Simulation summary

PBEsol+SOC run on Cu3Au-type Cu3Pt finished: intraband plasma frequency Ωp = 6.3 eV, r.m.s. band velocity at the Fermi level = 0.58 ×10⁶ m/s, total DOS at the Fermi level (both spins) = 0.55 per eV per atom, λ = 0.17, λtr = 0.17, phonon energy ħω where cumulative λtr(ω) reaches λtr/2 = 16 meV
r2SCAN meta-GGA run on GaPO3Se (space group P1) finished: maximum polar LO phonon wavenumber = 1140 cm-1
HSE06+SOC run on CuCaAs (space group P63/mmc), hole transport finished: maximum S²σ/τ at 300 K for abs(S) ≥ 100 μV/K = 3.2 ×10¹⁰ W/(m K² s), maximum S²σ/τ at 600 K for abs(S) ≥ 100 μV/K = 12 ×10¹⁰ W/(m K² s)
r2SCAN meta-GGA run on D022 tantalum trialuminide (space group I4/mmm) finished: ρ (I ∥ a) at 300 K = 24 μΩ·cm, ρ (I ∥ c) at 300 K = 26 μΩ·cm; vs observed: resistivity = 141.9 μΩ cm